DFT results

compound & space group & theory & result \\
\hline
MnNa2O15P5 & P2_1/m & r2SCAN+U & mean Bader basin volume (Na) 9.1 Å³; mean Bader basin volume (Mn) 7.8 Å³; mean Bader basin volume (P) 2.9 Å³; mean Bader basin volume (O) 16.6 Å³ \\
CeLaSe4Tl2 & P2/m & r2SCAN+rVV10 & mean Bader basin volume (Tl) 32.0 Å³; mean Bader basin volume (La) 22.2 Å³; mean Bader basin volume (Ce) 21.6 Å³; mean Bader basin volume (Se) 35.7 Å³ \\
AuGa3Y & I4mm & r2SCAN meta-GGA & mean Bader basin volume (Y) 16.6 Å³; mean Bader basin volume (Au) 26.2 Å³; mean Bader basin volume (Ga) 17.6 Å³ \\
Cu2NiSi & P4/mmm & r2SCAN meta-GGA & mean Bader basin volume (Cu) 10.6 Å³; mean Bader basin volume (Ni) 11.1 Å³; mean Bader basin volume (Si) 12.3 Å³ \\
Ge2HgLa6S14 & P3 & r2SCAN meta-GGA & mean Bader basin volume (La) 20.8 Å³; mean Bader basin volume (Hg) 20.0 Å³; mean Bader basin volume (Ge) 12.0 Å³; mean Bader basin volume (S) 27.4 Å³ \\
CsAuSiH6 & P1 & r2SCAN meta-GGA & mean Bader basin volume (Cs) 38.6 Å³; mean Bader basin volume (Au) 37.0 Å³; mean Bader basin volume (Si) 6.3 Å³; mean Bader basin volume (H) 12.0 Å³ \\
Ca3GdO12Ti4 & Pm & r2SCAN+U & mean Bader basin volume (Ca) 11.3 Å³; mean Bader basin volume (Gd) 13.9 Å³; mean Bader basin volume (Ti) 6.9 Å³; mean Bader basin volume (O) 12.6 Å³ \\
O7Pd2V2 & C2/c & r2SCAN meta-GGA & mean Bader basin volume (Pd) 19.7 Å³; mean Bader basin volume (V) 7.8 Å³; mean Bader basin volume (O) 15.9 Å³ \\
Ni9Se8 & Fm-3m & r2SCAN meta-GGA & mean Bader basin volume (Ni) 12.2 Å³; mean Bader basin volume (Se) 22.3 Å³ \\
AlF6NaZn & P-31c & r2SCAN meta-GGA & mean Bader basin volume (Na) 8.4 Å³; mean Bader basin volume (Zn) 8.8 Å³; mean Bader basin volume (Al) 3.0 Å³; mean Bader basin volume (F) 14.6 Å³ \\
GeAs2Se4 & R-3m & r2SCAN+rVV10 & mean Bader basin volume (Ge) 17.0 Å³; mean Bader basin volume (As) 17.8 Å³; mean Bader basin volume (Se) 26.5 Å³ \\
CeI4O12 & P4_2/n & r2SCAN+rVV10 & mean Bader basin volume (Ce) 15.0 Å³; mean Bader basin volume (I) 16.6 Å³; mean Bader basin volume (O) 14.4 Å³ \\
Bi3Br7Se & P3m1 & r2SCAN+rVV10 & mean Bader basin volume (Bi) 22.6 Å³; mean Bader basin volume (Se) 35.2 Å³; mean Bader basin volume (Br) 38.3 Å³ \\
BaHfSe3 & C2221 & r2SCAN+rVV10 & mean Bader basin volume (Ba) 28.8 Å³; mean Bader basin volume (Hf) 12.8 Å³; mean Bader basin volume (Se) 32.8 Å³ \\
AgAu2Y & Fm-3m & r2SCAN meta-GGA & mean Bader basin volume (Y) 14.2 Å³; mean Bader basin volume (Ag) 18.6 Å³; mean Bader basin volume (Au) 24.0 Å³ \\
Ag2BiGeTe4 & I-42m & r2SCAN+rVV10 & mean Bader basin volume (Ag) 25.3 Å³; mean Bader basin volume (Bi) 35.5 Å³; mean Bader basin volume (Ge) 21.6 Å³; mean Bader basin volume (Te) 39.7 Å³ \\
MnNi2Pt & P4/mmm & r2SCAN meta-GGA & mean Bader basin volume (Mn) 9.9 Å³; mean Bader basin volume (Ni) 11.2 Å³; mean Bader basin volume (Pt) 18.0 Å³ \\
F6Rb2Ti & P6_3mc & r2SCAN meta-GGA & mean Bader basin volume (Rb) 24.6 Å³; mean Bader basin volume (Ti) 6.4 Å³; mean Bader basin volume (F) 15.6 Å³ \\
Zn7Ga4Al & P-3m1 & r2SCAN meta-GGA & mean Bader basin volume (Zn) 15.2 Å³; mean Bader basin volume (Ga) 16.6 Å³; mean Bader basin volume (Al) 13.6 Å³ \\
CoCu2F9K3 & P4/mmm & r2SCAN+U & mean Bader basin volume (K) 17.5 Å³; mean Bader basin volume (Cu) 8.4 Å³; mean Bader basin volume (Co) 9.0 Å³; mean Bader basin volume (F) 13.3 Å³ \\
Ca3Ga3GePd2 & P-62m & r2SCAN meta-GGA & mean Bader basin volume (Ca) 13.4 Å³; mean Bader basin volume (Pd) 27.4 Å³; mean Bader basin volume (Ga) 21.5 Å³; mean Bader basin volume (Ge) 24.2 Å³ \\
C12H16N2O4S & C2 & r2SCAN+rVV10 & mean Bader basin volume (C) 11.6 Å³; mean Bader basin volume (H) 5.1 Å³; mean Bader basin volume (O) 16.7 Å³; mean Bader basin volume (N) 12.6 Å³; mean Bader basin volume (S) 3.6 Å³ \\
C11H8Cl2N2OZn & C2/c & r2SCAN+rVV10 & mean Bader basin volume (N) 12.8 Å³; mean Bader basin volume (H) 6.2 Å³; mean Bader basin volume (Zn) 11.8 Å³; mean Bader basin volume (C) 9.8 Å³; mean Bader basin volume (O) 17.2 Å³; mean Bader basin volume (Cl) 34.0 Å³ \\
Cl2O5Sr3W & Cmcm & r2SCAN meta-GGA & mean Bader basin volume (Sr) 18.1 Å³; mean Bader basin volume (W) 9.8 Å³; mean Bader basin volume (O) 15.2 Å³; mean Bader basin volume (Cl) 31.8 Å³ \\